triclinic C$_{10}$H$_{13}$NO$_{5}$Rh (space group #2); r2SCAN+rVV10; electron occupation of the 2p subshell per carbon atom 2.6; centre of gravity of the occupied C 2p states with respect to the top of the valence band -6.21 eV; electron occupation of the 2p subshell per oxygen atom 4.7; centre of gravity of the occupied O 2p states with respect to the top of the valence band -5.31 eV
CaMg6Ag6 (space group Immm); DFT-r2SCAN; electron occupation of the 4d subshell per silver atom 9.9; band center ε_4d − E$_{F}$ of occupied Ag states -5.17 eV
Sr2MnRh3Ge4 (space group P-4m2); DFT-r2SCAN; electron occupation of the 4p subshell per germanium atom 3.0; band center ε_4p − E$_{F}$ of occupied Ge states -3.11 eV
La2Ru2Zn (space group C2/c); DFT-r2SCAN; electron occupation of the 3d subshell per zinc atom 9.9; band center ε_3d − E$_{F}$ of occupied Zn states -7.04 eV
tetragonal Fe$_{6}$PtRh (space group #123); DFT-r2SCAN; electron occupation of the 3d subshell per iron atom 6.7; band center ε_3d − E$_{F}$ of occupied Fe states -2.98 eV; electron occupation of the 4d subshell per rhodium atom 8.4; band center ε_4d − E$_{F}$ of occupied Rh states -3.46 eV; electron occupation of the 5d subshell per platinum atom 9.0; band center ε_5d − E$_{F}$ of occupied Pt states -4.60 eV
Ag3InAl (space group P21/c); DFT-r2SCAN; electron occupation of the 4d subshell per silver atom 9.8; band center ε_4d − E$_{F}$ of occupied Ag states -5.46 eV; electron occupation of the 5s subshell per indium atom 1.2; band center ε_5s − E$_{F}$ of occupied In states -6.14 eV; electron occupation of the 5p subshell per indium atom 2.5; band center ε_5p − E$_{F}$ of occupied In states -3.79 eV
monoclinic FeLi$_{4}$O$_{6}$Te (space group #5); r2SCAN+U; electron occupation of the 3d subshell per iron atom 6.2; centre of gravity of the occupied Fe 3d states with respect to the top of the valence band -3.40 eV; electron occupation of the 5s subshell per tellurium atom 0.7; centre of gravity of the occupied Te 5s states with respect to the top of the valence band -10.85 eV; electron occupation of the 5p subshell per tellurium atom 1.3; centre of gravity of the occupied Te 5p states with respect to the top of the valence band -7.10 eV
triclinic Hf$_{2}$N$_{2}$O (space group #1); DFT-r2SCAN; electron occupation of the 5d subshell per hafnium atom 1.9; centre of gravity of the occupied Hf 5d states with respect to the top of the valence band -3.40 eV; electron occupation of the 2p subshell per oxygen atom 5.0; centre of gravity of the occupied O 2p states with respect to the top of the valence band -4.18 eV; electron occupation of the 2p subshell per nitrogen atom 4.2; centre of gravity of the occupied N 2p states with respect to the top of the valence band -2.25 eV
cubic AuInMg (space group #216); DFT-r2SCAN; electron occupation of the 5d subshell per gold atom 9.7; band center ε_5d − E$_{F}$ of occupied Au states -5.16 eV; electron occupation of the 5s subshell per indium atom 1.5; band center ε_5s − E$_{F}$ of occupied In states -5.45 eV; electron occupation of the 5p subshell per indium atom 2.6; band center ε_5p − E$_{F}$ of occupied In states -2.68 eV
tetragonal Er$_{2}$InNi$_{2}$ (space group #127); DFT-r2SCAN; electron occupation of the 5d subshell per erbium atom 2.2; band center ε_5d − E$_{F}$ of occupied Er states -2.29 eV; electron occupation of the 3d subshell per nickel atom 8.9; band center ε_3d − E$_{F}$ of occupied Ni states -1.77 eV; electron occupation of the 5s subshell per indium atom 1.1; band center ε_5s − E$_{F}$ of occupied In states -6.04 eV
tetragonal Cu$_{4}$NiZn$_{15}$ (space group #123); DFT-r2SCAN; electron occupation of the 3d subshell per nickel atom 9.1; band center ε_3d − E$_{F}$ of occupied Ni states -1.87 eV; electron occupation of the 3d subshell per copper atom 9.8; band center ε_3d − E$_{F}$ of occupied Cu states -3.69 eV; electron occupation of the 3d subshell per zinc atom 10; band center ε_3d − E$_{F}$ of occupied Zn states -8.04 eV
monoclinic F$_{4}$HORbTe (space group #15); DFT-r2SCAN; electron occupation of the 5p subshell per tellurium atom 1.6; centre of gravity of the occupied Te 5p states with respect to the top of the valence band -4.29 eV; electron occupation of the 2p subshell per oxygen atom 5.0; centre of gravity of the occupied O 2p states with respect to the top of the valence band -2.67 eV; electron occupation of the 2p subshell per fluorine atom 5.6; centre of gravity of the occupied F 2p states with respect to the top of the valence band -2.90 eV